DFT results

According to DFT-PBEsol, the (010) facet of monoclinic Ga5AlP6 [Cm] (5.8 Å film) has an ionization energy of 5.50 eV.

At the DFT (LDA) level, the (110) surface of zinc-blende SiGe [F-43m] (9.9 Å film, hydrogen-capped) shows an ionization energy of 4.31 eV.

At the DFT-PBEsol level, the (010) facet of orthorhombic NaCdSb [Pnma] (11.8 Å film) shows an ionization energy of 3.90 eV.

According to DFT-PBEsol, the (001) surface of rock-salt AgCl [Fm-3m] (11.2 Å film) has an ionization energy of 5.64 eV. In experiments on AgCl (Fm-3m), the ionisation energy is 6 eV (photoemission threshold).

According to PBEsol+D3(BJ), the (110) facet of tetragonal SiS2 [I-42d] (14.0 Å film) has an ionization energy of 6.77 eV.

According to DFT-PBE, the (10-10) facet of 4H-SiC (10.7 Å film, hydrogen-capped) has an ionization energy of 4.98 eV.

At the r2SCAN+rVV10 level, a sheet of CrSiTe3 [R-3] (2 layers) shows an ionization energy of 5.26 eV.

At the DFT-PBEsol level, the (11-20) facet of 4H-ZnS [P63mc] (3.8 Å film) shows an ionization energy of 6.21 eV. When ZnS (phase not stated) is measured, the ionisation energy is 7.5 eV (photothreshold).

At the DFT-r2SCAN level, a two-dimensional crystal of WSe2 shows an ionization energy of 5.34 eV.

According to DFT-PBE, the (11-20) facet of LiNbO3-type LiTaO3 (10.3 Å film) has an ionization energy of 6.80 eV.

At the optB88-vdW level, the (100) facet of orthorhombic ZnGeN2 [Pna21] (5.5 Å film) shows an ionization energy of 5.91 eV.

At the HSE06@PBE level, the (110) facet of NaCl-type LiI (12.8 Å film) shows an ionization energy of 6.56 eV. When LiI (Fm-3m) is measured, the ionisation energy is 7.3 eV (photoemission threshold).

According to DFT-r2SCAN, the (11-20) facet of trigonal MgCd2SeTe2 [P3m1] (8.9 Å film) has an ionization energy of 5.79 eV.

At the rev-vdW-DF2 level, a sheet of Sn3SSe5 [P31m] (2 layers) (remark: doubtful) shows an ionization energy of 6.28 eV.

According to DFT-PBEsol, the (110) facet of tetragonal ordered Hf0.5Zr0.5O2 [I41/a] (5.4 Å film) has an ionization energy of 5.31 eV.

According to PBE+D3(BJ), a two-dimensional crystal of monoclinic Hf2ZrS3Se3 [Cm] (1 layer) has an ionization energy of 5.77 eV.